Relaxed structures from a DFT study of Ti on Ga's site at the threading mixed (a+c) dislocation in GaN (P63mc)

They can include metastable forms and reference structures, such as a clean host or a free molecule. Learned potentials proposed many of the starting structures, and made any amorphous part.

The defect in the dipole's cell (Ga335N336Ti, net moment 1 μB), relaxed in r2SCAN:
672
Lattice="19.2073 -19.3712 2.4399 18.9034 19.3712 -3.2153 0 0 10.3674" pbc="T T T"
N 16.954 11.996 -1.864
N 21.709 9.215 -1.776
N 20.17 11.985 -1.756
N 23.337 11.995 -1.794
N 15.482 14.844 -1.804
N 18.731 14.768 -1.655
N 21.923 14.762 -1.635
Ga 28.043 7.443 -1.512
Ga 13.677 10.168 -1.549
Ga 26.451 10.161 -1.374
N 20.633 17.535 -1.429
N 17.457 17.572 -1.438
Ga 16.893 10.119 -1.273
Ga 15.34 12.948 -1.313
Ga 24.912 7.426 -1.203
Ga 23.299 10.159 -1.18
Ga 24.939 12.915 -1.187
Ga 26.615 4.718 -1.13
Ga 18.546 7.351 -1.139
Ga 21.756 7.389 -1.085
Ga 20.114 10.133 -1.148
Ga 18.575 12.899 -1.126
Ga 21.775 12.907 -1.089
Ga 17.16 15.699 -0.995
Ga 20.333 4.613 -0.911
Ga 23.507 4.649 -0.938
Ga 20.363 15.672 -0.936
Ga 28.585 2.092 -0.805
Ga 25.455 1.916 -0.693
Ga 19.088 18.452 -0.709
Ga 35.353 0.972 -0.617
Ga 32.234 1.246 -0.605
Ga 19.141 1.822 -0.62
Ga 22.3 1.866 -0.629
Ga 30.32 -0.513 -0.475
N 32.556 4.775 -0.402
Ga 21.059 -0.928 -0.292
Ga 24.219 -0.888 -0.319
Ga 27.359 -0.804 -0.331
N 7.081 4.643 -0.279
Ga 12.851 0.537 -0.125
Ga 34.163 3.791 -0.126
N 10.354 4.577 -0.111
N 8.861 7.399 -0.061
Ga 26.214 -3.628 0.025
Ga 9.884 0.841 0.031
Ga 6.735 0.912 0.04
N 31.309 -4.388 0.129
Ga 3.573 0.919 0.052
N 10.523 10.212 0.101
Ga 29.489 -3.549 0.248
N 12.118 7.327 0.222
Ga 16.793 -3.802 0.318
Ga 5.445 3.697 0.264
Ga 8.655 3.665 0.332
N 29.545 4.8 0.265
N 13.715 4.41 0.404
N 27.977 7.471 0.428
N 13.721 10.183 0.424
Ga 7.21 6.471 0.455
Ga 11.927 3.576 0.559
Ga 10.428 6.415 0.641
N 15.327 7.285 0.593
N 26.404 10.184 0.57
Ga 31.274 -6.287 0.731
N 12.202 -4.773 0.723
Ga 31.184 4.079 0.701
N 24.889 7.419 0.743
N 16.916 10.124 0.692
N 15.375 12.969 0.655
Ga 15.397 -6.591 0.831
N 26.59 4.69 0.812
N 18.564 7.331 0.824
N 20.114 10.135 0.809
N 23.277 10.168 0.77
N 18.573 12.917 0.834
N 24.894 12.946 0.762
N 10.641 -7.438 0.881
N 17.128 4.505 0.93
Ga 29.603 6.606 0.88
N 21.758 7.375 0.869
Ga 12.08 9.208 0.868
N 21.75 12.928 0.865
N 33.489 -1.653 1.016
N 20.361 4.581 1.049
N 23.52 4.622 1.013
Ga 13.671 6.29 1.019
N 17.136 15.727 0.966
N 20.326 15.704 1.02
N 28.651 2.009 1.143
Ga 28.017 9.274 1.058
Ga 13.694 12.057 1.076
N 7.55 -7.388 1.233
Ga 13.845 -4.067 1.184
Ga 15.275 9.175 1.191
N 19.045 18.493 1.245
Ga 12.274 -6.586 1.331
N 9.225 -4.666 1.265
Ga 33.136 -3.532 1.261
N 35.364 1.028 1.34
N 32.245 1.338 1.326
N 19.169 1.779 1.339
N 22.333 1.832 1.328
N 25.495 1.874 1.265
Ga 26.5 6.535 1.311
Ga 24.877 9.25 1.339
N 30.299 -0.524 1.443
N 16.013 1.635 1.356
Ga 28.193 3.84 1.401
Ga 16.951 6.4 1.406
Ga 18.509 9.2 1.405
Ga 16.934 11.981 1.353
Ga 23.34 11.993 1.439
Ga 15.454 14.799 1.407
Ga 10.691 -9.242 1.496
N 6.16 -4.608 1.494
Ga 20.188 6.451 1.55
Ga 23.369 6.48 1.519
Ga 21.716 9.226 1.454
Ga 20.158 11.977 1.469
N 11.203 -1.986 1.563
N 24.246 -0.925 1.636
N 27.378 -0.853 1.619
Ga 15.609 3.507 1.592
Ga 18.706 14.744 1.566
Ga 21.904 14.746 1.594
N 8.059 -1.85 1.682
N 14.766 -1.366 1.706
N 17.906 -1.06 1.725
N 21.084 -0.967 1.665
Ga 18.81 3.651 1.747
Ga 25.134 3.734 1.68
Ga 9.163 -6.505 1.777
Ga 10.83 -3.824 1.847
N 4.897 -1.832 1.759
Ga 35.149 -0.855 1.755
N 12.834 0.567 1.805
Ga 21.996 3.698 1.77
N 34.137 3.87 1.809
Ga 17.434 17.534 1.788
Ga 20.605 17.512 1.798
N 23.034 -3.713 1.947
Ga 32.116 -0.576 1.899
N 19.875 -3.753 2.022
N 26.242 -3.672 1.986
N 3.598 0.943 2.007
N 6.759 0.94 1.994
N 9.899 0.882 1.983
Ga 23.97 0.95 2.048
Ga 27.156 1.036 1.982
Ga 30.365 1.492 2.026
N 23.071 -14.723 2.124
Ga 7.767 -3.709 2.132
Ga 17.672 0.827 2.107
Ga 20.808 0.908 2.081
Ga 33.855 2.019 2.131
N 19.902 -14.72 2.192
N 21.623 -6.488 2.19
N 24.818 -6.457 2.173
N 29.508 -3.55 2.193
N 5.471 3.721 2.222
N 21.63 -11.979 2.27
N 24.829 -11.966 2.253
N 23.269 -9.224 2.262
N 26.488 -9.194 2.322
N 28.059 -6.394 2.325
N 16.771 -3.885 2.255
Ga 4.631 -3.692 2.253
Ga 14.655 0.575 2.252
N 8.686 3.7 2.295
N 16.783 -14.657 2.381
N 18.473 -11.969 2.43
N 20.092 -9.248 2.359
N 18.472 -6.541 2.372
Ga 19.557 -1.886 2.441
Ga 22.719 -1.84 2.386
Ga 25.884 -1.789 2.381
Ga 29.053 -1.658 2.365
Ga 12.881 -1.404 2.406
Ga 9.707 -1.004 2.385
N 7.233 6.49 2.415
Ga 19.617 -18.452 2.529
Ga 16.393 -2.038 2.534
Ga 3.35 -0.924 2.49
Ga 6.522 -0.931 2.451
N 11.96 3.597 2.517
N 31.056 3.749 2.518
N 16.933 -9.259 2.617
N 10.463 6.433 2.608
Ga 21.477 -15.682 2.725
N 15.329 -11.94 2.745
N 31.342 -6.29 2.708
Ga 21.493 -4.623 2.691
Ga 24.67 -4.582 2.669
Ga 11.565 1.699 2.715
Ga 2.05 1.848 2.735
Ga 8.387 1.818 2.725
Ga 5.215 1.851 2.712
Ga 18.338 -15.674 2.838
Ga 23.238 -7.37 2.845
N 15.338 -6.562 2.77
Ga 27.928 -4.491 2.797
N 29.542 6.54 2.817
N 12.116 9.201 2.841
Ga 20.061 -12.918 2.941
Ga 23.223 -12.906 2.853
Ga 21.696 -10.153 2.938
Ga 24.875 -10.123 2.913
Ga 26.444 -7.323 2.902
Ga 18.389 -4.686 2.858
Ga 7.1 4.616 2.943
Ga 32.663 4.682 2.872
Ga 28.084 -10.11 3.038
N 13.784 -9.241 3.007
Ga 20.088 -7.411 2.951
N 13.727 -3.781 3.001
N 13.733 6.3 2.997
N 27.968 9.243 2.999
N 13.716 12.069 3.05
Ga 18.55 -10.164 3.117
Ga 29.678 -7.268 3.142
Ga 10.36 4.533 3.102
Ga 16.935 -12.885 3.174
N 12.199 -11.895 3.196
Ga 16.966 -7.444 3.233
N 33.118 -3.529 3.213
Ga 8.85 7.383 3.155
N 15.306 9.173 3.163
N 12.213 -6.528 3.271
Ga 15.317 -4.723 3.328
N 28.091 3.745 3.338
N 26.445 6.491 3.255
N 24.849 9.234 3.286
Ga 10.488 10.198 3.313
N 16.955 11.994 3.32
Ga 15.409 -10.148 3.443
N 10.634 -9.207 3.437
Ga 31.366 -4.426 3.368
N 16.976 6.38 3.372
Ga 12.078 7.301 3.431
N 18.523 9.195 3.367
N 21.709 9.215 3.408
N 20.17 11.984 3.427
N 23.337 11.995 3.39
N 15.483 14.839 3.378
N 15.538 3.52 3.527
Ga 29.694 4.75 3.516
N 20.178 6.426 3.507
N 23.335 6.448 3.469
N 18.731 14.766 3.528
N 21.924 14.762 3.548
Ga 13.825 -12.811 3.583
N 25.065 3.679 3.626
Ga 13.756 4.42 3.642
Ga 13.676 10.167 3.635
Ga 13.838 -7.447 3.667
N 9.103 -6.463 3.72
N 35.111 -0.814 3.706
N 18.766 3.62 3.705
N 21.944 3.654 3.724
Ga 28.042 7.449 3.678
N 17.457 17.566 3.747
N 10.735 -3.74 3.783
N 32.088 -0.552 3.836
Ga 15.294 7.292 3.803
Ga 26.45 10.163 3.81
N 20.633 17.534 3.755
Ga 12.263 -10.109 3.865
N 27.079 0.974 3.943
Ga 16.893 10.118 3.91
Ga 15.34 12.945 3.87
Ga 12.349 -4.729 3.969
N 20.752 0.859 4.034
N 23.903 0.895 4.003
N 30.269 1.337 3.959
Ga 18.546 7.351 4.044
Ga 24.911 7.427 3.981
Ga 20.114 10.133 4.036
Ga 23.299 10.159 4.003
Ga 24.939 12.915 3.997
Ga 10.707 -7.418 4.125
N 7.7 -3.66 4.078
N 17.622 0.787 4.056
N 33.845 2.098 4.081
Ga 17.082 4.555 4.143
Ga 26.613 4.721 4.052
Ga 21.756 7.388 4.099
Ga 18.575 12.897 4.058
Ga 21.776 12.907 4.095
N 4.58 -3.653 4.205
Ga 33.465 -1.718 4.234
N 14.618 0.548 4.185
Ga 23.507 4.648 4.246
Ga 17.159 15.695 4.189
Ga 20.363 15.67 4.248
N 22.668 -1.892 4.341
N 25.835 -1.846 4.336
N 28.982 -1.755 4.328
N 12.826 -1.328 4.342
N 9.648 -0.952 4.344
Ga 20.333 4.613 4.273
N 19.506 -1.94 4.396
N 3.299 -0.882 4.444
N 6.464 -0.884 4.407
Ga 28.575 2.099 4.377
N 19.636 -18.421 4.484
Ga 7.575 -7.387 4.474
Ga 9.254 -4.692 4.508
N 16.391 -2.115 4.485
Ga 25.454 1.914 4.489
Ga 19.088 18.45 4.473
N 21.444 -4.664 4.643
N 24.643 -4.617 4.629
Ga 35.342 0.979 4.559
Ga 32.197 1.295 4.586
Ga 15.988 1.71 4.578
Ga 19.141 1.822 4.563
Ga 22.3 1.866 4.554
N 21.495 -15.659 4.678
Ga 6.153 -4.623 4.729
Ga 30.319 -0.506 4.701
N 11.502 1.783 4.673
N 2.002 1.889 4.687
N 5.171 1.892 4.667
N 8.347 1.867 4.682
N 18.342 -15.641 4.787
N 23.233 -12.889 4.808
N 23.22 -7.385 4.8
N 18.314 -4.742 4.803
N 27.919 -4.543 4.767
Ga 11.15 -2.073 4.796
Ga 27.361 -0.804 4.849
N 32.557 4.791 4.802
N 20.055 -12.901 4.891
N 21.683 -10.15 4.889
N 24.881 -10.119 4.871
N 20.045 -7.43 4.898
N 26.449 -7.339 4.866
Ga 8.028 -1.884 4.909
Ga 14.737 -1.285 4.943
Ga 17.885 -0.999 4.947
Ga 21.059 -0.928 4.892
Ga 24.221 -0.889 4.865
N 7.081 4.643 4.905
N 28.109 -10.11 5.004
Ga 4.869 -1.854 4.987
N 16.907 -12.861 5.116
N 18.516 -10.162 5.061
N 29.714 -7.286 5.116
Ga 12.851 0.537 5.059
Ga 34.158 3.799 5.061
N 10.354 4.577 5.073
N 8.861 7.4 5.122
Ga 18.101 -17.504 5.247
N 16.9 -7.473 5.176
Ga 23.011 -3.678 5.174
Ga 26.213 -3.63 5.209
Ga 9.884 0.841 5.215
Ga 3.572 0.92 5.235
Ga 6.735 0.912 5.223
N 15.202 -4.813 5.265
N 31.307 -4.392 5.312
Ga 19.862 -3.713 5.255
N 10.523 10.214 5.285
Ga 19.953 -14.755 5.426
Ga 23.107 -14.75 5.353
N 15.355 -10.163 5.384
Ga 21.623 -6.462 5.422
Ga 24.801 -6.429 5.399
Ga 29.485 -3.546 5.427
Ga 5.445 3.697 5.448
N 12.118 7.328 5.405
N 13.756 -12.848 5.523
Ga 21.66 -11.99 5.503
Ga 24.838 -11.975 5.479
Ga 23.275 -9.214 5.492
Ga 26.474 -9.188 5.544
Ga 28.022 -6.373 5.544
Ga 16.793 -3.801 5.501
Ga 8.655 3.665 5.516
N 29.553 4.813 5.455
Ga 16.853 -14.706 5.623
Ga 20.118 -9.239 5.596
N 13.765 -7.48 5.607
Ga 18.494 -6.513 5.613
N 13.715 4.41 5.588
Ga 7.21 6.472 5.639
N 27.982 7.473 5.617
N 13.721 10.183 5.608
Ga 18.523 -11.987 5.669
Ga 11.927 3.576 5.743
N 12.201 -10.136 5.804
Ga 31.153 3.895 5.793
Ga 10.427 6.415 5.825
N 15.327 7.285 5.777
N 26.405 10.185 5.754
N 15.376 12.967 5.838
Ga 16.981 -9.27 5.858
Ga 31.273 -6.288 5.913
N 12.202 -4.772 5.907
N 24.887 7.422 5.926
N 16.916 10.123 5.876
N 24.894 12.947 5.946
Ga 15.392 -11.977 5.99
Ga 15.397 -6.59 6.015
N 26.578 4.698 5.992
N 18.563 7.331 6.008
N 20.114 10.135 5.993
N 23.276 10.169 5.953
N 18.573 12.916 6.018
N 21.75 12.929 6.048
N 10.641 -7.437 6.064
N 17.127 4.505 6.114
Ga 29.616 6.599 6.063
N 21.757 7.376 6.053
Ga 12.08 9.209 6.052
N 17.137 15.725 6.15
N 33.478 -1.665 6.196
N 20.36 4.581 6.233
N 23.517 4.623 6.197
Ga 13.671 6.29 6.203
Ga 28.018 9.274 6.241
N 20.326 15.704 6.204
Ga 13.842 -9.271 6.251
N 28.627 2.022 6.329
Ga 13.695 12.057 6.26
Ga 12.27 -11.933 6.439
N 7.549 -7.387 6.417
N 9.225 -4.666 6.448
Ga 13.845 -4.066 6.367
Ga 33.133 -3.544 6.436
N 25.486 1.877 6.448
Ga 15.275 9.175 6.375
N 19.045 18.493 6.427
Ga 12.275 -6.585 6.515
N 35.397 1.018 6.515
N 32.336 1.271 6.541
N 16.013 1.635 6.539
N 19.168 1.779 6.523
N 22.33 1.833 6.512
Ga 26.5 6.541 6.493
Ga 24.877 9.252 6.523
Ga 16.935 11.98 6.537
N 30.294 -0.452 6.639
Ga 28.189 3.865 6.569
Ga 16.95 6.4 6.59
Ga 18.509 9.199 6.589
Ga 21.715 9.226 6.638
Ga 23.34 11.993 6.623
Ga 15.457 14.795 6.591
Ga 10.691 -9.24 6.68
N 6.16 -4.607 6.678
N 11.203 -1.986 6.746
Ga 20.188 6.451 6.733
Ga 23.369 6.481 6.702
Ga 20.158 11.977 6.653
Ga 18.707 14.743 6.75
N 21.084 -0.967 6.849
N 24.245 -0.924 6.82
N 27.371 -0.841 6.796
Ga 15.608 3.507 6.775
Ga 21.905 14.746 6.777
N 4.898 -1.832 6.943
N 8.059 -1.85 6.866
N 14.766 -1.366 6.89
N 17.906 -1.06 6.909
Ga 35.146 -0.86 6.931
Ga 18.809 3.651 6.931
Ga 25.131 3.737 6.865
Ga 9.163 -6.505 6.96
Ga 10.83 -3.824 7.031
N 12.834 0.567 6.989
Ga 21.994 3.698 6.954
N 34.137 3.859 6.996
Ga 17.435 17.533 6.97
Ga 20.605 17.512 6.981
N 23.035 -3.712 7.131
Ga 32.112 -0.6 7.099
N 18.051 -17.456 7.198
N 19.875 -3.753 7.206
N 26.242 -3.667 7.17
N 3.601 0.942 7.19
N 6.761 0.94 7.178
N 9.899 0.882 7.167
Ga 23.965 0.951 7.231
Ga 27.142 1.043 7.17
Ti 30.442 1.631 7.156
N 23.071 -14.723 7.308
Ga 7.767 -3.709 7.316
Ga 17.671 0.827 7.29
Ga 20.806 0.909 7.265
Ga 33.915 2.003 7.319
N 19.901 -14.72 7.376
N 24.829 -11.965 7.437
N 23.27 -9.223 7.446
N 21.624 -6.488 7.374
N 24.819 -6.456 7.357
N 16.772 -3.884 7.438
Ga 4.631 -3.692 7.437
N 29.507 -3.524 7.367
Ga 14.655 0.575 7.435
N 5.471 3.721 7.405
N 21.63 -11.979 7.454
N 20.092 -9.247 7.543
N 26.489 -9.191 7.506
N 28.062 -6.385 7.51
Ga 29.048 -1.629 7.538
N 8.686 3.7 7.478
N 16.783 -14.655 7.566
N 18.472 -11.968 7.614
N 18.473 -6.541 7.556
Ga 19.557 -1.887 7.625
Ga 22.719 -1.84 7.57
Ga 25.883 -1.785 7.564
Ga 12.881 -1.404 7.59
Ga 9.707 -1.004 7.568
Ga 6.523 -0.931 7.634
N 7.233 6.491 7.599
Ga 19.613 -18.45 7.71
Ga 16.393 -2.038 7.718
Ga 3.35 -0.924 7.673
N 11.96 3.597 7.701
N 31.039 3.697 7.704
N 16.933 -9.259 7.801
N 10.463 6.433 7.792
Ga 21.477 -15.682 7.909
N 15.325 -11.939 7.932
N 31.343 -6.287 7.892
Ga 21.493 -4.623 7.875
Ga 24.671 -4.58 7.852
Ga 11.565 1.699 7.899
Ga 2.055 1.848 7.918
Ga 8.388 1.818 7.909
Ga 5.217 1.851 7.895
Ga 18.336 -15.674 8.022
Ga 23.223 -12.905 8.037
Ga 23.239 -7.369 8.029
N 15.339 -6.56 7.953
Ga 18.389 -4.686 8.042
Ga 27.934 -4.477 7.978
Ga 32.635 4.661 8.014
N 29.547 6.526 8.004
N 12.116 9.201 8.025
Ga 20.061 -12.918 8.125
Ga 21.696 -10.152 8.122
Ga 24.876 -10.121 8.096
Ga 20.088 -7.411 8.135
Ga 26.446 -7.318 8.085
Ga 7.101 4.616 8.126
Ga 28.084 -10.108 8.222
N 13.785 -9.238 8.191
N 13.727 -3.78 8.185
N 13.733 6.3 8.181
N 27.969 9.24 8.182
N 13.717 12.07 8.234
Ga 18.55 -10.163 8.3
Ga 29.678 -7.266 8.326
Ga 10.36 4.533 8.285
Ga 8.85 7.383 8.339
N 15.306 9.174 8.347
Ga 16.931 -12.883 8.357
N 12.198 -11.887 8.377
Ga 16.966 -7.443 8.417
N 33.125 -3.535 8.393
N 26.444 6.489 8.438
N 12.213 -6.527 8.454
Ga 15.318 -4.723 8.511
N 28.087 3.743 8.516
N 24.85 9.233 8.47
Ga 10.488 10.199 8.496
Ga 15.407 -10.15 8.627
N 10.634 -9.204 8.621
Ga 31.376 -4.426 8.555
N 16.976 6.38 8.556
Ga 12.079 7.302 8.615
N 18.523 9.196 8.55
N 15.538 3.52 8.711
Ga 29.696 4.734 8.694
N 20.178 6.427 8.691
N 23.335 6.448 8.653
Ga 13.81 -12.819 8.772
N 25.065 3.681 8.811
Ga 13.756 4.42 8.826
Ga 13.838 -7.446 8.851
N 9.103 -6.462 8.904
N 35.109 -0.817 8.885
N 18.766 3.62 8.889
N 21.944 3.655 8.908
Ga 12.263 -10.106 9.048
N 10.735 -3.739 8.967
N 32.08 -0.589 9.032
Ga 15.294 7.292 8.987
N 27.083 0.978 9.131
N 30.307 1.366 9.112
Ga 12.35 -4.728 9.152
N 17.622 0.786 9.24
N 20.752 0.859 9.218
N 23.905 0.896 9.187
Ga 10.707 -7.416 9.308
N 7.7 -3.659 9.262
N 33.86 2.086 9.264
Ga 17.082 4.556 9.327
N 4.58 -3.653 9.389
Ga 33.475 -1.737 9.422
N 14.618 0.547 9.369
N 22.667 -1.892 9.524
N 25.834 -1.844 9.52
N 28.972 -1.739 9.492
N 12.826 -1.328 9.526
N 9.648 -0.952 9.528
N 19.506 -1.941 9.58
N 3.299 -0.882 9.627
N 6.464 -0.884 9.59
N 19.647 -18.423 9.665
Ga 7.576 -7.386 9.657
Ga 9.254 -4.691 9.692
N 16.391 -2.116 9.669
N 21.444 -4.664 9.827
N 24.644 -4.616 9.812
Ga 15.988 1.71 9.762
N 21.496 -15.659 9.862
Ga 6.153 -4.623 9.913
N 27.923 -4.538 9.949
N 11.502 1.783 9.857
N 2.003 1.889 9.872
N 5.172 1.892 9.85
N 8.347 1.867 9.866
N 18.343 -15.642 9.972
N 23.233 -12.889 9.992
N 23.22 -7.385 9.984
N 26.45 -7.337 10.049
N 18.313 -4.743 9.987
Ga 11.15 -2.073 9.98
N 20.055 -12.901 10.074
N 21.683 -10.15 10.073
N 24.882 -10.119 10.054
N 20.045 -7.43 10.082
Ga 8.027 -1.883 10.093
Ga 14.736 -1.285 10.127
Ga 17.885 -0.999 10.131
N 18.515 -10.163 10.245
N 28.109 -10.109 10.187
Ga 4.869 -1.854 10.171
N 16.905 -12.863 10.299
N 29.715 -7.284 10.299
Ga 18.118 -17.507 10.43
N 16.899 -7.475 10.36
N 15.202 -4.814 10.449
Ga 19.862 -3.713 10.438
Ga 23.011 -3.678 10.358
Ga 23.107 -14.75 10.537
Ga 19.953 -14.754 10.61
N 15.352 -10.168 10.569
Ga 21.623 -6.462 10.606
Ga 24.801 -6.429 10.583
N 13.749 -12.86 10.712
Ga 21.659 -11.99 10.687
Ga 24.839 -11.975 10.663
Ga 23.275 -9.214 10.675
Ga 26.474 -9.187 10.727
Ga 28.023 -6.372 10.727
Ga 16.852 -14.708 10.806
Ga 20.117 -9.24 10.779
N 13.764 -7.482 10.792
Ga 18.494 -6.514 10.797
Ga 18.521 -11.989 10.853
N 12.2 -10.14 10.989
Ga 16.979 -9.273 11.041
Ga 15.388 -11.985 11.17
Ga 13.841 -9.274 11.435
Ga 12.269 -11.938 11.623
N 18.056 -17.458 12.383
